First-principles data

compound & space group & system & functional & remark & surface energy σ [J m⁻²] \\
\hline
(100)-oriented YOS surface & Cmce & - & DFT (r2SCAN) & may be polar & 1.90 \\
CdSiP2 & I-42d & (103) surface & r2SCAN+rVV10 & - & 1.08 \\
La2Mo3O12 & C2/c & (010) surface & DFT (r2SCAN) & - & 0.48 \\
(013)-oriented TaAgCs$_{2}$S$_{4}$ surface & Fddd & - & DFT (r2SCAN) & - & 0.18 \\
(110)-oriented RhSm$_{2}$Ge$_{3}$ surface & Fmmm & - & DFT (r2SCAN) & - & 1.11 \\
(031)-oriented TiZr$_{3}$Pb$_{4}$O$_{12}$ surface & Pm & - & DFT (r2SCAN) & - & 0.97 \\
(114)-oriented Ni$_{2}$YGe$_{3}$ surface & I4/mmm & without spin polarization & DFT (r2SCAN) & - & 1.32 \\
(131)-oriented Sn$_{2}$Ca$_{5}$ surface & Cccm & - & DFT (r2SCAN) & - & 0.59 \\
(110)-oriented β-SnB$_{4}$O$_{7}$ surface & - & - & DFT (r2SCAN) & - & 0.74 \\
(301)-oriented AgNa$_{15}$Rb$_{8}$Sb$_{8}$Se$_{32}$ surface & I-4 & - & DFT (r2SCAN) & perhaps lowered by a distortion & 0.27 \\
(0001)-oriented Ti$_{4}$CdN$_{3}$ surface & P6$_{3}$/mmc & - & DFT (r2SCAN) & - & 1.61 \\
BaGa2GeS6 & P1 & (010) surface & DFT (r2SCAN) & - & 0.41 \\